Compound; Symmetry; Method; Proportion of κL due to wave-like phonon tunnelling at 300 K (Boltzmann equation, r2SCAN) [%]; Ratio of κL in the most conductive direction to that in the least conductive at 300 K (Boltzmann transport, r²SCAN); Lattice thermal conductivity along the least conductive direction at 300 K (r2SCAN) [W/m-K]; Mean relative phonon linewidth at 300 K (BTE, r2SCAN) [%]; Average lattice thermal conductivity at 300 K from the Boltzmann transport equation with r2SCAN [W/m-K]
yttrium aluminum sulfide Y₃AlS₆; Cmc2₁; Boltzmann equation in r2SCAN; 7.18; 1.54; 2.54; 1.49; 3.39